| compound | space group | case | functional | result |
|---|---|---|---|---|
| Hf₃GeSi₅ | Cmcm | - | r²SCAN | theoretical band-gap energy 0.0 eV |
| Ir₁₂Pa₄K₅Si₁₂ | Cmmm | (0 1 0) facet | r2SCAN+rVV10 | γ_surf 0.1 J/m2 |